Simulation summary

SrNi2P2 (1 0 0) surface (I4/mmm), 15.6-Å-thick slab by MACE-MPA-0 (machine-learned potential) => surface energy σ 1.06 J m⁻²